DFT results

gamma-WO3, tungsten-site aluminum (Al_W) (site 2 of 2), 1 out of 8 by optB88-vdW => cell spin magnetic moment 3 μ_B, highest spin magnetic moment among all atomic sites 0.848 μ_B
Ca2LaRh(110) surface [No. 63], t_film = 3.7 Å by DFT (PBEsol) => calculated band gap 0.00 eV
ordered In0.2Ga0.2Al0.6Sb(11-20) surface [No. 160], t_film = 6.6 Å by HISS => calculated band gap 0.75 eV
Zr2O [No. 136] by r²SCAN+D3(BJ)-ATM => atomic volume 15.9 Å³ per atom
Ti3Ru [No. 63], ruthenium-site nickel (Ni_Ru), 1 out of 8 by BEEF-vdW => average DOS within approximately ±0.4 eV of the Fermi level 1.107 states/eV per atom
BaO3 [Aea2], (010) surface, 7.1 Å film by HSEsol+SOC => calculated minimum vertical band gap 4.412 eV
PbB4O7 [No. 31], lead-site gallium (Ga_Pb), 1 out of 4 by N12 => calculated energy gap between occupied and unoccupied states 0.000 eV
CaY2Te3 [No. 164] by hybrid DFT (HSE06) => average DOS within approximately ±0.4 eV of the Fermi level 0.318 states/eV per atom
W5Cr [C2/m] by DFT (r2SCAN) => a-axis lattice constant 9.865 Å, lattice parameter b 3.130 Å, c-axis lattice parameter 6.254 Å, mass density 17.59 g/cm3, nearest-neighbor distance averaged over all atoms 2.683 Å, cell angle beta (conventional cell) 108.3 °
Ta2VMoC2 [No. 156], neutral carbon self-interstitial (C_i), 24-atom supercell, elemental reference states by DFT (PBEsol) => formation enthalpy -0.38 eV
Ga4P3As [Cc], neutral O interstitial, 32-atom cell by DFT (r2SCAN) => largest host-atom relaxation distance 0.460 Å
Sr2AgPdNi8 [P-6m2] by DFT (PBEsol) => calculated band gap 0.00 eV